r²SCAN+U run on MgNi4O8 (R-3m, rhombohedral) finished: volume = 10.4 A^3/atom
r²SCAN+rVV10 run on RbScTiO4 (R-3, rhombohedral) finished: heat of formation = -3.24 eV atom⁻¹
GGA-PBE run on LiRh2Ir (Imm2, orthorhombic) finished: calculated density = 12.31 g/cc, energy relative to the most stable decomposition products = 3 meV/atom, cohesive energy (E_coh) = 5.25 eV atom⁻¹, DOS at E_F = 0.90 per eV per atom
r²SCANh run on FeV2SbO8 (Immm, orthorhombic) finished: E_g (r2SCANh) = 1.98 eV, difference between the direct and fundamental band gaps (r2SCANh) = 0.00 eV
GGA-PBE run on LaPt2 (Cmmm, orthorhombic) finished: heat of formation = -0.99 eV atom⁻¹
r²SCAN run on PtNbSe2 (P63/mmc) finished: computed E_g = 0.00 eV
r²SCAN+rVV10 run on Na2FeSe2 (Ibam, orthorhombic) finished: modulus of rigidity = 15 GPa, Young modulus = 40 GPa
r²SCAN+rVV10 run on Cs4PdTe2 (R-3m) finished: net spin moment = 0.00 μB/atom
r²SCAN+rVV10 run on TlCuRe2O8 (P-3m1, trigonal) finished: incompressibility = 40 GPa
r²SCAN run on GdMg7 (Fm-3m, cubic) finished: volume = 24.5 A^3/atom
r²SCAN run on CaHgIn (P63/mmc) finished: incompressibility = 46 GPa
HSE run on TlBa2SbTe4 (C2/m, monoclinic) finished: computed minimum direct band gap = 1.32 eV